First-principles data

Within DD-PBE0 on HSE06 geometries, Be on Ga's site next to Li on Ga's site in β-Ga2O3 (C2/m) (charge 0, spin 1/2, on the Ga site with 4 O at a mean 1.84 Å and the Ga site with 4 O at a mean 1.84 Å, about C1 symmetry, nucleus: Ga with 4 O at 1.82 to 1.87 Å, 1.87 Å from the atom with the most spin) (remark: the isotropic part lacks core polarization) is found to have an isotropic ⁶⁹Ga hyperfine coupling a of -74.2 MHz and an axial ⁶⁹Ga hyperfine coupling b (A∥ = a + 2b) of 1.20 MHz. $\mathrm{Re_{Ga}}$ in wurtzite GaN (P6$_3$mc, No. 186) (charge +1, spin 1/2, about Cs symmetry, nucleus: Ga with 4 N at 1.92 to 2.00 Å, 3.1 Å from the atom with the most spin, mean of 4 alike) was studied in HSE06 hybrid DFT (remark: the isotropic part lacks core polarization), where its isotropic ⁶⁹Ga hyperfine coupling a equals 81.8 MHz and its axial ⁶⁹Ga hyperfine coupling b (A∥ = a + 2b) equals 5.32 MHz. As on Ga's site next to interstitial H in zinc-blende GaAs (F-43m) (charge 0, spin 1/2, about C3v symmetry, nucleus: Ga with 4 As at 2.44 to 2.45 Å, 2.45 Å from the atom with the most spin, mean of 6 alike) was studied in HSE06 hybrid DFT (remark: this charge is never the stable one; rough, as it's sensitive to the k-mesh; the isotropic part lacks core polarization), where its isotropic ⁶⁹Ga hyperfine coupling a equals -13.6 MHz and its axial ⁶⁹Ga hyperfine coupling b (A∥ = a + 2b) equals 0.59 MHz. Ga on P's site in zinc-blende GaP (F-43m) (charge +1, spin 3/2, about Td symmetry, nucleus: Ga with 4 Ga at 2.54 to 2.56 Å, part of the defect and with the most spin) was studied in DD-PBE0 on HSE06 geometries (remark: the ground state is unsure; the isotropic part lacks core polarization), where its isotropic ⁶⁹Ga hyperfine coupling a equals -98.2 MHz and its axial ⁶⁹Ga hyperfine coupling b (A∥ = a + 2b) equals 0.00 MHz.